First-principles data

| Formula | Symmetry | System | Theory | Cell parameter a [Å] | Lattice parameter c [Å] | Average nearest-neighbor distance at the 4-coordinate dopant site [Å] | Change in cell volume per atom [%] |
|---|---|---|---|---|---|---|---|
| In₃Al₃NP₅ | P3m1 | Hg substituting for In (next to 3 N and 1 P), 11.1% Hg | r²SCAN | 3.912 | 19.33 | 2.544 | 0.368 |